Calculated properties

MgBeS₂ [I-42d] was studied in r²SCAN, without spin-orbit coupling, over all directions, where its mean electron mass equals 0.42 m_e.
Within r²SCAN+rVV10, TlHo2(AsO4)3 [C2/c] is found to have a mean electron mass of 0.47 m_e.